We ran DFT (r2SCAN) on Mg7Zr in P-6m2 and found that its nearest-neighbour Mg–Zr distance is 3.12 Å and its Mg–Mg nearest-neighbor distance is 3.14 Å.